DFT results

VASP (PBE) predicts that tin in silicon (001) strained by +3% and exposed to chlorine at Δμ = −0.1 eV has a surface energy of 0.425 J/m², a clearing potential of -0.901 eV, a distance to a phase boundary of 0.78 eV and a segregation energy of -0.106 eV.